{"formula": "MFM capacitor at 0 V (ferroelectric: tetragonal P4mm BaTiO3 (001), both electrodes: Pt (001))", "case": "17 cation monolayers, BaO terminal planes, fcc Pt electrodes at the film's in-plane lattice, atomically sharp monodomain model, top-interface terminating cations all swapped for Pb, P↓ (away from the top interface)", "xc": "PBEsol on r2SCAN+rVV10 geometries", "remark": "not checked against measurements", "out-of-plane electric field Ez inside the film (negative if antiparallel to P) [MV/cm]": 0.8}
{"formula": "hydroxylated rutile-phase SnO2(110) bearing 4.7 terminal and 4.7 bridging OH groups per nm²", "case": "reaction O-H* + ZnMe2 → O-ZnMe* + CH4 (first ligand exchange), surface supercell of 1.29 nm²", "xc": "transition-state theory on rev-vdW-DF2//r2SCAN+rVV10", "remark": "r2SCAN+rVV10 missed its lab check on barriers; sensitive to the slab's thickness", "log10[k(300 °C)/s⁻¹], starting from the adsorbed state": 9.4, "log10[k(400 °C)/s⁻¹], starting from the adsorbed state": 9.8}
{"formula": "clean AlAs(001) with the c(4×4)β reconstruction", "case": "neutral P atom on As's site, surface supercell of 1.28 nm²", "xc": "ωB97M-V//r2SCAN+rVV10", "remark": "r2SCAN+rVV10 missed its lab check", "E_seg(8→1) (negative = favourable) [eV]": 0.46, "segregation energy from the eighth atomic layer to the second atomic layer (a fourfold site next to two anions) (negative if favourable) [eV]": 0.11, "segregation energy from the eighth atomic layer to the second atomic layer (a threefold site next to one anion) (negative if favourable) [eV]": 0.24, "energy of segregation from the 8th to the 4th atomic layer (negative when favoured) [eV]": -0.10, "energy of segregation from the 8th to the 6th atomic layer (negative when favoured) [eV]": 0.01}
{"formula": "amorphous Al2O3 on amorphous InGaZnO4", "case": "N on O's site with added H (charge +5; spin moment 1 μB; 3.7 Å into the amorphous InGaZnO4 from the interface; nearest its centre are O at 0.7 Å, H at 1.0 Å and N at 1.0 Å) in a stack", "xc": "PBEsol on HSE06 geometries", "remark": "atoms' shifts narrowly missed their lab check; one small model of the interface; includes a wider rearrangement of the stack; an unsure alignment; atoms move off their sites", "initial-state O 1s BE with the defect minus that without it, for one atom 0.7 Å from the defect center [eV]": 2.64, "initial-state O 1s BE with the defect minus that without it, for one atom 1.6 Å from the defect center [eV]": 2.54, "initial-state O 1s BE with the defect minus that without it, for one atom 2.3 Å from the defect center [eV]": 1.09, "initial-state O 1s BE with the defect minus that without it, for one atom 3.0 Å from the defect center [eV]": 0.81, "initial-state Zn 2p BE with the defect minus that without it, for one atom 3.0 Å from the defect center [eV]": 0.68, "initial-state Ga 2p BE with the defect minus that without it, for one atom 3.1 Å from the defect center [eV]": 0.71}